Calculations on Hf-site W in ferroelectric orthorhombic hafnium(IV) oxide (spin magnetic moments of 2 and 3 μB in charge states 0 and -1, respectively) with DD-r²SCAN (remark: such values missed their lab check) yield a lattice relaxation energy in charge state 0, starting from the relaxed structure of charge state -1 of 1.47 eV, a Huang–Rhys S of the final charge state 0 after a vertical transition at the geometry of charge state -1 of 46, an accepting-mode phonon energy ħΩ for charge state 0, along the 0/-1 configuration coordinate of 28 meV, a lattice relaxation energy in charge state -1, starting from the relaxed structure of charge state 0 of 1.43 eV, a Huang–Rhys S of the final charge state -1 after a vertical transition at the geometry of charge state 0 of 54 and an accepting-mode phonon energy ħΩ for charge state -1, along the 0/-1 configuration coordinate of 23 meV.